First-principles data

cubic K2SiF6 [Fm-3m], (110) surface, ending in 2 F over K2SiF2
functional: r²SCAN
filled surface states above valence top: 0.34 eV
empty surface states below conduction bottom: 0.28 eV
tensile surface stress averaged over directions: 0.0 N/m

tungstenite (WS2) [P6_3/mmc], defect pair of an O substitutional on S and a H interstitial
functional: HSE06
net spin moment (charge +1): 0 μB
net spin moment (charge 0): 1 μB

Ti3O [P312], (0001) surface, terminated by 3 Ti, with 3 Ti beneath and, on the other side, terminated by 2 O, with 3 Ti beneath
functional: r²SCAN
mean surface energy: 2.04 J/m²
mean tensile surface stress averaged over directions: 0.0 N/m

ZnTaO3F [P-1], vacancy on the O sublattice, 2i site at (0.24, 0.31, 0.5), under the growth conditions most favorable for the defect
functional: r2SCAN with HSE06 band edges
remark: further charges may be stable
formation energy with Fermi level in mid gap: 0.00 eV

spinel ZnRh2O4, vanadium substitutional on Rh
functional: HSE06
remark: further charges may be stable
transition level above valence band (+1/0): 0.75 eV
transition level below conduction band (+1/0): 2.15 eV

AgSiF5 [C2/c], (110) surface, ending in F over F, from the bulk band edges
functional: HSE06
electron affinity: 4.6 eV

Mg2CdSeS2 [Cmc2_1], vacancy on the S sublattice
functional: DD-RSH-CAM
remark: further charges may be stable
transition level above valence band (+2/0): 2.42 eV
transition level below conduction band (+2/0): 1.86 eV

c-Si, defect pair of substitutional Pt and substitutional Te
functional: HSE06
binding energy (positive if they attract) (Pt_Si(0) + Te_Si(+2) → Pt_Si–Te_Si(+2)): 0.83 eV
binding energy (positive if they attract) (Pt_Si(0) + Te_Si(+1) → Pt_Si–Te_Si(+1)): 1.30 eV
binding energy (positive if they attract) (Pt_Si(-1) + Te_Si(+1) → Pt_Si–Te_Si(0)): 1.51 eV

trigonal Mg3Bi2, vacancy on the Mg sublattice, 1a site (0, 0, 0), most favorable growth conditions for the defect
functional: r2SCAN+rVV10 with HSE06 band edges
formation energy with Fermi level in mid gap: 0.44 eV

Zn3TeS2 [Cc], (101) surface, Zn-terminated, with ZnTeS2 beneath
functional: r²SCAN
mean surface energy: 0.40 J/m²
mean tensile surface stress averaged over directions: 0.3 N/m

MgB9N [R-3m], (01-12) surface, terminated by Mg (out of MgN), with N (out of MgN) and B beneath
functional: r²SCAN
work function: 4.3 eV

α-quartz SiO2 [P3_221], defect pair of a Zr substitutional on Si and a Li interstitial
functional: r²SCAN
binding energy (positive if they attract) (Zr_Si(0) + Li_i(+1) → Zr_Si–Li_i(+1)): 0.15 eV
binding energy (positive if they attract) (Zr_Si(0) + Li_i(0) → Zr_Si–Li_i(0)): 1.35 eV

hexagonal La2O3, neutral vacancy on the O sublattice, under O-rich growth conditions, 1a site at x = 0, y = 0, z = 0
functional: r²SCAN
formation energy: 6.6 eV

Zn2Te3O8 [C2/c], vacancy on the Zn sublattice
functional: r2SCAN with HSE06 band edges
remark: further charges may be stable
transition level above valence band (+2/0): 0.76 eV
transition level below conduction band (+2/0): 3.99 eV
transition level above valence band (-1/-2): 1.54 eV
transition level below conduction band (-1/-2): 3.21 eV

cubic perovskite BaZrO3, vacancy on the O sublattice
functional: HSE06
remark: further charges may be stable
transition level above valence band (+2/+1): 3.35 eV
transition level below conduction band (+2/+1): 1.33 eV
transition level above valence band (+1/0): 4.23 eV
transition level below conduction band (+1/0): 0.46 eV

IrSbS [Pca2_1], (001) surface, S-terminated, with Ir beneath, from the bulk band edges
functional: HSE06
electron affinity: 3.8 eV

Sr2(CN2)Cl2 [C2/m], N-on-Cl antisite
functional: r2SCAN with HSE06 band edges
remark: further charges may be stable
unpaired electrons (charge +1): 1
unpaired electrons (charge 0): 2
unpaired electrons (charge -1): 1
unpaired electrons (charge -2): 0.00

M'-YTaO4 [P2/c], Ti on Ta's site, in the growth that favours it most
functional: r2SCAN with HSE06 band edges
remark: further charges may be stable
formation energy with Fermi level in mid gap: -0.15 eV

SrMg2Bi2 [P-3m1], Bi interstitial
functional: r2SCAN+rVV10 with HSE06 band edges
transition level above valence band (+3/+2): 0.20 eV
transition level below conduction band (+3/+2): 0.93 eV
transition level above valence band (+2/+1): 0.39 eV
transition level below conduction band (+2/+1): 0.73 eV

Mn2HfWO8 [Cmmm], (010) surface, ending in 2 O over Mn2HfWO4, from the bulk band edges
functional: r2SCAN+U
ionization potential: 7.0 eV

MgGa2GeN4 [I-42m], Al substitutional on Mg
functional: r2SCAN with HSE06 band edges
transition level above valence band (+1/0): 3.39 eV
transition level below conduction band (+1/0): 0.03 eV

monoclinic HfO2 [P21/c], N on O's site
functional: HSE06
net spin moment (charge +4): 1 μB
net spin moment (charge +2): 1 μB
net spin moment (charge -1): 0 μB

orthorhombic LaGaO3 [Pnma], Ga on La's site
functional: HSE06
transition level above valence band (+2/0): 0.77 eV
transition level below conduction band (+2/0): 4.65 eV
transition level above valence band (0/-2): 3.68 eV
transition level below conduction band (0/-2): 1.73 eV

rutile TiO2, migration of the Fe interstitial, q=+3, unpaired electrons: 3
functional: RPA+ on r2SCAN's orbitals
remark: The test that the top is a first-order saddle didn't settle; If the spin changes on the way, to 5 unpaired electrons, the barrier in r2SCAN could be as low as 0.20 eV; In HSE06 the form with 5 unpaired electrons is 0.30 eV lower, and its own barrier is 0.24 eV; this method missed its lab check
migration barrier (along [0 0 1]): 0.65 eV

Tm4O4(BO3)Cl [P2_1/c], Mg substitutional on Tm, on the 4e position, fractional coordinates 0.32, 0.61, 0.78
functional: r2SCAN with HSE06 band edges
remark: further charges may be stable
unpaired electrons outside 4f shells (charge +2): 1
unpaired electrons outside 4f shells (charge 0): 1
unpaired electrons outside 4f shells (charge -1): 0.00

Y4GeO8 [Pnma], vacancy on the Ge sublattice
functional: r2SCAN with HSE06 band edges
zero phonon line (electron capture at charge -3): 2.63 eV
relaxation energy (electron capture at charge -3): 1.04 eV
mean phonon energy (electron capture at charge -3): 53 meV
classical barrier to nonradiative capture (electron capture at charge -3): 0.60 eV
emission peak if radiative (electron capture at charge -3): 1.59 eV
emission width at 300 K (electron capture at charge -3): 0.63 eV

wurtzite ZnO [P6_3mc], defect pair of a Cu substitutional on Zn and a S substitutional on O
functional: HSE06
remark: Cu_Zn–S_O(+4) may not be converged; Cu_Zn–S_O can rearrange into a lower defect; the host may rearrange around S_O(+2)
binding energy (positive if they attract) (Fermi level at the valence band's top): 1.21 eV

LaAl2Ge2 [P-3m1], (10-11) surface, Al-terminated, with Ge beneath
functional: r²SCAN
outer atoms move out from slab middle (Al): -0.55 Å

Pb3SnTe4 [Pm-3m], (210) surface, PbSnTe2-terminated, with Pb2Te2 beneath, from the bulk band edges
functional: r2SCAN+rVV10
ionization potential: 4.0 eV

Lu2Ru0.25Sn1.75O7 [Fd-3m], random mixed crystal
functional: r²SCAN
mixing energy: 2.9 meV/atom
interaction parameter: 0.146 eV per shared site
net spin moment: 0.00 μB/atom
density: 8.53 g/cm³
volume above Vegard's law: 0.0 %

NaCdVO4 [Cmcm], (010) surface, ending in 2 O over Na
functional: r²SCAN
filled surface states above valence top: 0.40 eV
empty surface states below conduction bottom: 0.13 eV
tensile surface stress averaged over directions: 1.6 N/m

Gd4Zr3O12 [P-1]
functional: r²SCAN
volume: 14 Å³ per atom